Task: estimate the HSE06 on r2SCAN geometries result for an O atom (bonded to 3 In and 1 Ga; 3.11 Å from the defect) at interstitial H (charge -1; as a hydroxyl; nearest metals In at 2.4 Å, In at 2.5 Å, In at 2.5 Å, In at 2.6 Å and Ga at 3.0 Å) in amorphous ternary oxide containing indium and gallium in a mole ratio of 2 to 1 (remark: such values missed their lab check; a learned potential made the glass; metals trap two of the electrons, and in HSE06 such forms are almost never as stable as charge +1; includes a lasting rearrangement of the glass).
Answer: C_Q(¹⁷O) 4.31 MHz

Task: estimate the LAK on r2SCAN geometries result for an O atom (bonded to 2 Ga and 1 Zn; 3.82 Å from the defect) at interstitial H (charge -1; as H on metal; nearest metals Zn at 1.7 Å, Zn at 1.8 Å, Ga at 3.1 Å, Zn at 3.1 Å and Ga at 3.2 Å) in amorphous In-Ga-Zn-O (In:Ga:Zn = 3:2:1) (remark: such values missed their lab check; a learned potential made the glass; usually not the lowest form at this charge).
Answer: C_Q(¹⁷O) 5.40 MHz

Task: estimate the LAK on r2SCAN geometries result for an O atom (of a hydroxyl; neighbours Ga at 1.84 Å (which has 4 O), Ga at 1.92 Å (5 O); H at 0.993 Å; 0.99 Å from the defect) at interstitial H (charge +1; as a hydroxyl; nearest metals Ga at 2.3 Å, Ga at 2.4 Å, Ga at 2.6 Å, Ga at 3.3 Å and Ga at 3.3 Å) in amorphous Ga-Zn oxide (Ga:Zn = 2:1) (remark: such values missed their lab check; a learned potential made the glass).
Answer: C_Q(¹⁷O) 7.48 MHz and η (EFG) 0.51

Task: estimate the HSE06 on r2SCAN geometries result for an O atom (bonded to 2 In and 1 Zn at 1.96 to 2.16 Å) in amorphous ternary oxide containing indium and zinc in a mole ratio of 5 to 1 (sample 4, generated by quenching, no defect introduced) (remark: such values missed their lab check; a learned potential made the glass).
Answer: C_Q(¹⁷O) -4.30 MHz

Task: estimate the r²SCAN result for an O atom (bonded to 4 In at 2.16 to 2.23 Å) (the lower in coupling of 2 such) in amorphous In2O3 (defect-free, quenched sample 7) (remark: such values missed their lab check; a learned potential made the glass).
Answer: C_Q(¹⁷O) 1.69 MHz and η (EFG) 0.19

Q: What does HSE06 on r2SCAN geometries give for an O atom (bonded to 3 Ga; 2.95 Å from the defect) at an O vacancy holding one H (charge +1; as H on metal; the missing O was bonded to 2 In and 2 Ga; nearest metals Ga at 1.9 Å, In at 2.1 Å, In at 2.3 Å, Ga at 2.5 Å and Ga at 3.7 Å) in amorphous ternary oxide containing indium and gallium in a mole ratio of 1 to 2 (remark: such values missed their lab check; a learned potential made the glass; the structure isn't a minimum in HSE06)?
A: The C_Q(¹⁷O) is 4.57 MHz.

Q: What does LAK on r2SCAN geometries give for an O atom (bonded to 1 Ga and 3 Zn; 3.30 Å from the defect) at an O vacancy with one H 2.6 Å away (charge -1; as H on metal; the missing O was bonded to 4 Zn; the metals nearest to the vacant site are Zn at 1.5 Å, Zn at 1.6 Å, Zn at 1.8 Å, Zn at 2.1 Å and Zn at 3.5 Å) in amorphous Ga-Zn oxide (Ga:Zn = 1:2) (remark: such values missed their lab check; a learned potential made the glass; metals trap two of the electrons, and in HSE06 such forms are almost never as stable as charge +1)?
A: The C_Q(¹⁷O) is -2.01 MHz.

Task: estimate the r²SCAN result for an O atom (bonded to 1 Ga and 2 Zn; 1.60 Å from the defect) at interstitial H (charge +1; as a hydroxyl; nearest metals Ga at 2.5 Å, In at 2.7 Å, Zn at 2.7 Å, Zn at 2.7 Å and Zn at 2.9 Å) in amorphous In-Ga-Zn-O (In:Ga:Zn = 1:1:2) (remark: such values missed their lab check; a learned potential made the glass).
Answer: C_Q(¹⁷O) -2.63 MHz and η (EFG) 0.73

Q: What does r²SCAN give for an O atom (bonded to 2 In and 2 Ga; to 2 In and 1 Ga without the defect; 3.39 Å from the defect) at an O vacancy (charge +2; the missing O was bonded to 1 In and 2 Ga; nearest metals Ga at 1.8 Å, In at 1.9 Å, Ga at 2.9 Å, Ga at 3.2 Å and In at 3.7 Å) in amorphous ternary oxide containing indium and gallium in a mole ratio of 1 to 1 (remark: such values missed their lab check; a learned potential made the glass)?
A: The C_Q(¹⁷O) is 2.57 MHz and the η (EFG) is 0.49.

Q: What does LAK on r2SCAN geometries give for an O atom (bonded to 1 In and 2 Ga; 2.84 Å from the defect) at an O vacancy holding one H (charge -1; as H on metal; the missing O was bonded to 1 In, 2 Ga and 1 Zn; nearest metals Ga at 1.6 Å, Ga at 1.8 Å, Zn at 2.5 Å, In at 2.8 Å and Ga at 3.3 Å) in amorphous In-Ga-Zn-O (In:Ga:Zn = 2:3:1) (remark: such values missed their lab check; a learned potential made the glass; metals trap two of the electrons, and in HSE06 such forms are almost never as stable as charge +1)?
A: The C_Q(¹⁷O) is 4.77 MHz.

Q: What does r²SCAN give for an O atom (bonded to 4 Zn; 3.24 Å from the defect) at an O vacancy holding one H (charge +1; as H on metal; the missing O was bonded to 1 Ga and 3 Zn; nearest metals Ga at 1.8 Å, Zn at 2.1 Å, Zn at 2.6 Å, Zn at 2.8 Å and Ga at 3.2 Å) in amorphous ternary oxide containing gallium and zinc in a mole ratio of 1 to 5 (remark: such values missed their lab check; a learned potential made the glass)?
A: The C_Q(¹⁷O) is 4.77 MHz and the η (EFG) is 0.26.

Task: estimate the r²SCAN result for an O atom (bonded to 2 In and 1 Ga; to 1 In, 1 Ga and 1 Zn without the defect; 1.88 Å from the defect) at an O vacancy (charge +2; the missing O was bonded to 2 In and 1 Ga; nearest metals Ga at 2.0 Å, In at 2.2 Å, In at 2.5 Å, Ga at 3.3 Å and Zn at 3.6 Å) in amorphous In-Ga-Zn-O (In:Ga:Zn = 2:1:2) (remark: such values missed their lab check; a learned potential made the glass; includes a lasting rearrangement of the glass).
Answer: C_Q(¹⁷O) 5.26 MHz and η (EFG) 0.45

Task: estimate the HSE06 on r2SCAN geometries result for an O atom (bonded to 2 In and 1 Ga at 1.84 to 2.17 Å) in amorphous ternary oxide containing indium and gallium in a mole ratio of 1 to 5 (sample 5, generated by quenching, no defect introduced) (remark: such values missed their lab check; a learned potential made the glass).
Answer: C_Q(¹⁷O) -3.25 MHz

Task: estimate the r²SCAN result for an O atom (bonded to 3 Zn; 1.67 Å from the defect) at interstitial H (charge -1; as a hydroxyl; nearest metals Zn at 2.2 Å, Zn at 2.5 Å, Zn at 2.6 Å, In at 2.8 Å and In at 2.9 Å) in amorphous ternary oxide containing indium and zinc in a mole ratio of 1 to 2 (remark: such values missed their lab check; a learned potential made the glass; it may ionize in a larger cell; metals trap two of the electrons, and in HSE06 such forms are almost never as stable as charge +1).
Answer: C_Q(¹⁷O) 4.47 MHz and η (EFG) 0.38

Q: What does r²SCAN give for an O atom (bonded to 1 In, 1 Ga and 1 Zn; 3.40 Å from the defect) at an O vacancy (charge 0; the missing O was bonded to 1 In and 2 Ga; nearest metals Ga at 1.3 Å, In at 1.9 Å, Ga at 2.0 Å, Zn at 3.3 Å and Ga at 3.4 Å) in amorphous In-Ga-Zn-O (In:Ga:Zn = 1:4:1) (remark: such values missed their lab check; a learned potential made the glass)?
A: The C_Q(¹⁷O) is 5.25 MHz and the η (EFG) is 0.83.

Q: What does r²SCAN give for an O atom (bonded to 3 Ga; 3.89 Å from the defect) at an O vacancy holding two H (charge +2; as one H on metal and a hydroxyl; the missing O was bonded to 3 Ga; nearest metals Ga at 1.7 Å, Ga at 2.1 Å, Ga at 2.9 Å, Ga at 3.3 Å and Ga at 3.4 Å) in amorphous-phase Ga2O3 (remark: such values missed their lab check; a learned potential made the glass)?
A: The C_Q(¹⁷O) is 5.43 MHz and the η (EFG) is 0.45.